According to optB86b-vdW, Ca2Cu2PAs(11-20) (space group P-6m2) (t_film = 4.1 Å) has an E_vac − E_CBM of 3.21 eV.

At the SevenNet-0 (machine-learned potential) level, Ti2RuNi2Al5 (space group P4/mmm) shows a volume per atom of 14.1 A^3/atom.

According to PET-OMat-S+D3(BJ) (machine-learned potential), substitutional As on the S site (site 1 of 2) in GaSH (space group P1) (site fraction 1/8) has a substitution energy E_sub of 1.88 eV.

At the HSE level, substitutional Pd on the Co site in CoNiCu2 (space group P3m1) (doped with 25% palladium) shows a DOS near E_F (about ±0.4 eV) of 0.322 states/eV per atom, a spin polarisation in the vicinity of the Fermi level of -20.53 %, a M_tot per cell of 10.21 μ_B and a highest spin magnetic moment among all atomic sites of 2.268 μ_B.

At the r²SCAN level, substitutional Ru on the Ti site in perovskite LaTiO3 (space group Pnma) (site fraction 1/8) (remark: doubtful: two programs disagree under PBEsol) shows a DOS near E_F (about ±0.4 eV) of 0.270 states/eV per atom, a M_tot per cell of 5.996 μ_B and a highest spin magnetic moment among all atomic sites of 0.673 μ_B.

At the PET-OMat-S (machine-learned potential) level, a neutral Fe-on-Ta antisite defect in TaFe4In (space group F-43m) (supercell size: 24 atoms, reference: pure elements) shows a formation energy E_f of 1.44 eV.

According to r²SCAN, substitutional Ce on the Sr site in SrCu2O3 (space group Cmmm) (site fraction 1/6) has a DOS near E_F (about ±0.4 eV) of 0.402 states/eV per atom.

According to AM05, the (10-10) surface of Pt3GeBi5 (space group P31m) (22.7 Å film) has a WF of 3.98 eV.